MS1 run on cubic ordered FrBa0.5Sr0.5F3 in Fm-3m finished: heat of formation = -3.38 eV per atom